DFT results

RhCaP (P6₃/mmc) by PET-OMat-S (machine-learned potential) => elastic stiffness constant C44 30.92 GPa, ν (Hill average) 0.300, longitudinal wave velocity of the polycrystalline aggregate 5.602 km s⁻¹, polycrystalline transverse sound velocity 2.995 km s⁻¹, Debye temperature from elastic wave velocities 368.4 K
ZrGe (Cmcm), +1.5% biaxial strain in the (001) plane by HSE06 hybrid DFT (remark: without LO-TO splitting) => maximum zone-center phonon frequency (no LO-TO splitting) 252 cm⁻¹
CuPdScY (F4̄3m) by DFT (PBEsol) => Debye temperature from elastic wave velocities 262.0 K
Li₆OTe₂ (P3̄m1) by TASK => average electron effective mass 0.61 m₀